| compound | system | functional | remark | log10 of the net turnover frequency in s⁻¹ at 150 °C, neglecting competing reactions | log10 of the net turnover frequency in s⁻¹ at 250 °C, neglecting competing reactions | log10 of the net turnover frequency in s⁻¹ at 350 °C, neglecting competing reactions |
|---|---|---|---|---|---|---|
| clean tungsten (110) surface | reaction Mo(CO)6 → Mo(CO)5* + CO* at a full inhibitor layer of trimethylamine (bound by NMe3 → C3H8N* + ½ H2; 3.4 per nm²), less one molecule per cell,, 1.48 nm² supercell, gas pressure 10 Pa | transition-state theory on optB88-vdW//r2SCAN+rVV10 | not checked against measurements; an upper limit; the inhibitors move aside, over an unknown barrier; with estimated vibrations | 4.2 | 4.2 | 4.1 |